ωB97M-V//ωB97X-D3(BJ) gives gaseous TaCl5(NMe3) (name: pentachloro(trimethylamine)tantalum) a proportion of Cl 3p character in the vertically ionised molecular orbital of 100 % and a root-mean-square orbital radius r_rms of the electron removed by vertical ionization of 2.3 Å.
r2SCAN predicts that the N–Ba complex (N_O–Ba_Hf) in monoclinic hafnium(IV) oxide (P2_1/c, monoclinic) (charge -1, at a 3-fold site of O, C1 symmetry, local vibrational mode: the only one, mainly a stretch of O-N) (remark: its lab check passed, but had no case like this) has a harmonic vibrational frequency of 902 cm^-1, a harmonic vibrational frequency with the defect's ¹⁴N replaced by ¹⁵N of 883 cm^-1 and a harmonic vibrational frequency with ¹⁸O substituted for ¹⁶O at an O site 1.50 Å from the defect N atom of 888 cm^-1.